Compound; Symmetry; Functional; Remark; Energy of mixing from NbRhP and NbRhAs in the Pnma structure [meV/atom]
Nb2Rh2AsP; P21/m; optB86b-vdW; doubtful: it includes the strain energy of another functional's geometry; 0.292